Simulation summary

* amorphous SiO<sub>2</sub> surface model (OH coverage = 4.1 nm⁻²), band of the antisymmetric C-H stretch of CH3 bonded to N (the lower in wavenumber of 2 such; 3 modes per cell) at the reacting site before the step O-H* + O-Hf(NEtMe)3* → (O)2Hf(NEtMe)2* + HNEtMe (earlier: Hf(NEtMe)4 binds at O-H and loses NEtMe as HNEtMe), in-plane cell area of 1.5 nm²: PBEsol (remark: such values missed their lab check in r2SCAN+rVV10; one small patch, and a learned potential made the glass) harmonic wavenumber (intensity-weighted mean) 2933 cm-1
* Si(110) slab with H atoms on the remaining surface sites, band of the Si-H stretch of SiH bonded to Ge and two Si (one mode per cell) at the reacting site before the step SiH2Cl* → SiH* + HCl(g) (at two bonded surface atoms (Ge-SiH2Cl and Ge-H)), in-plane cell area of 1.3 nm²: r²SCAN+rVV10 harmonic wavenumber 2166 cm-1, anharmonic wavenumber (Morse estimate) 2087 cm-1, harmonic wavenumber with D in place of H 1558 cm-1
* hydroxylated monoclinic HfO2(-111), with 2.3 terminal OH and 2.3 bridging OH per nm², band of the O-H stretch of OH bonded to Hf (one mode per cell) at the reacting site before the step O-H* + Hf(OMe)4 → O-Hf(OMe)3* + MeOH, 1.3 nm² cell: r²SCAN+rVV10 (remark: such values missed their lab check in r2SCAN+rVV10) harmonic wavenumber 3809 cm-1, anharmonic wavenumber (Morse estimate) 3623 cm-1, harmonic wavenumber with D in place of H 2772 cm-1